First-principles data

Crystal  Space group  Case  Functional  Remark  E_form [eV]
tetragonal SrLa2InN  P4/mmm, tetragonal  neutral N vacancy (VN), 30-atom supercell, referenced to the pure elements  r2SCAN  -  3.47
orthorhombic V13Cr3  Amm2, orthorhombic  neutral vanadium-on-Cr antisite (next to 1 Cr and 7 V), 32-atom cell, Cr-rich growth conditions  HSE06  doubtful: it includes the strain energy of another functional's geometry  -1.14
orthorhombic perovskite ScCrO3  -  neutral Sc vacancy (VSc), 40-atom supercell, referenced to the pure elements  HSE06  not the ground state; doubtful: it includes the strain energy of another functional's geometry  11.55
Mg2Zn5Te7  Imm2  neutral Te vacancy (site 2 of 4), 28-atom cell, from the pure elements  HSE06  doubtful: it includes the strain energy of another functional's geometry  3.46
monoclinic Ba3Mg2Al7  C2/m, monoclinic  neutral H at an interstitial site (H_i), 36-atom supercell, referenced to the pure elements  MACE-MPA-0 (machine-learned potential)  -  -0.13
ZrTi2N3  P-3m1  neutral H interstitial, 48-atom cell, from the pure elements  GAM  doubtful: it includes the strain energy of another functional's geometry  1.99
HfZrFe4  F-43m  neutral Zr vacancy, 24-atom cell, from the pure elements  r2SCAN  -  3.65
tetragonal Hg6S2Se3Te  P-4m2, tetragonal  neutral S vacancy (VS), 24-atom supercell, referenced to the pure elements  TM  doubtful: it includes the strain energy of another functional's geometry  0.85
tetragonal Sr2BiF2  I4/mmm, tetragonal  neutral interstitial Bi (Bi_i), 25-atom supercell, referenced to the pure elements  AM05  doubtful: it includes the strain energy of another functional's geometry  2.10
cubic TiV3  Fm-3m, cubic  neutral vanadium vacancy (Vac_V) (next to 4 Ti and 4 V), 32-atom cell, V-rich growth conditions  r2SCAN  -  1.11
cubic WFe4Zn  F-43m, cubic  neutral Zn vacancy (VZn), 24-atom supercell, referenced to the pure elements  OFR2  doubtful: it includes the strain energy of another functional's geometry  2.61
trigonal Mg7In2  P-31m, trigonal  neutral O at an interstitial site (O_i), 27-atom cell, In-rich growth conditions  PBEsol  -  -4.53
tetragonal TaZn2Ga4  I4/mmm, tetragonal  neutral interstitial Ga (Ga_i), 28-atom supercell, referenced to the pure elements  PET-OMat-S (machine-learned potential)  -  0.51
trigonal La3AgAl3Ge2  P31m, trigonal  neutral Ge vacancy (VGe), 27-atom supercell, referenced to the pure elements  r2SCAN  -  1.88
MgPb2SnTe4  P2/m  neutral Li interstitial, 32-atom cell, from the pure elements  r2SCAN+SOC  doubtful: it includes the strain energy of another functional's geometry  -0.41
cubic MgZrPtPd  F-43m, cubic  neutral Pd-on-Zr antisite (PdZr), 32-atom supercell, referenced to the pure elements  HSE06  doubtful: it includes the strain energy of another functional's geometry  1.09
La3Ru2Sn7  P2/m  neutral La vacancy (next to 4 Ru and 10 Sn), 24-atom cell, from the pure elements  PBEsol  -  3.84
O3-NaTiS2  -  neutral interstitial Na (Na_i), 28-atom supercell, referenced to the pure elements  rev-vdW-DF2  doubtful: it includes the strain energy of another functional's geometry  2.05
TaNi6Ga  P4/mmm  neutral Ni-on-Ga antisite, 32-atom cell, from the pure elements  PBEsol  -  1.80
triclinic La3Pt3Ge  P-1, triclinic  neutral La vacancy (VLa) (15-fold site), 28-atom supercell, referenced to the pure elements  PBEsol  -  3.61
rhombohedral La3Pd2Ag  R-3c, rhombohedral  neutral Ag-on-Pd antisite (AgPd), 24-atom supercell, referenced to the pure elements  PBEsol  -  1.23
ZrNb2N3  R32  neutral Zr vacancy, 48-atom cell, from the pure elements  r2SCAN  -  2.78
orthorhombic NiAu4Cu3  Pmmm, orthorhombic  neutral Cu-on-Ni antisite (CuNi), 32-atom supercell, referenced to the pure elements  HSE06  doubtful: it includes the strain energy of another functional's geometry  -0.55
monoclinic FeRhS4  P21/c, monoclinic  neutral S-on-Rh antisite (SRh), 24-atom supercell, referenced to the pure elements  PBEsol  -  4.36